Calculated properties

Within optB88-vdW//rev-vdW-DF2, the reaction Ir(MeCp)(cod)* + O* → Ir(cyclo[C(CH2)CHCHCHCH])(cod)* + OH* on Ir(100) (cod: 1,5-cyclooctadiene) (remark: the same calculation in rev-vdW-DF2 missed its lab check) is found to have an activation barrier from the separately adsorbed reactants of 0.41 eV. the reaction Mo(N(CH3)2)4* + H* → Mo(N(CH3)2)3* + HN(CH3)2* on Si-terminated hexagonal MoSi2(10-11) was studied in r2SCAN+rVV10//rev-vdW-DF2 (remark: the same calculation in rev-vdW-DF2 missed its lab check; only an estimate, as no saddle converged; further bonds break past the saddle), where its activation barrier from the separately adsorbed reactants equals 1.28 eV. the reaction Ru(MeCp)2* + H* → Ru(MeCp)* + MeCpH* on Ru(0001) precovered with 10.1 H per nm² (1.59 nm² cell, MeCpH: 1-methylcyclopentadiene) was studied in RPBE//rev-vdW-DF2 (remark: the search may have missed a lower arrangement of the layer; the path may rise further; only an estimate, as no saddle converged), where its activation barrier from the separately adsorbed reactants equals 1.44 eV. Within RPBE//rev-vdW-DF2, the reaction Rh(acac)(CO)2* + H* → Rh(CO)2* + Hacac* on Rh(100) (Hacac: acetylacetone (enol), acac: acetylacetonate) (remark: DFT didn't follow the whole path) is found to have an activation barrier from the separately adsorbed reactants of 1.46 eV. the surface reaction CH2C(O)CHC(O)O* + O* ⟶ CHC(O)CHC(O)O* + OH* on the Pt(111) slab was studied in optB88-vdW//rev-vdW-DF2 (remark: the same calculation in rev-vdW-DF2 missed its lab check), where its activation barrier from the separately adsorbed reactants equals 1.63 eV.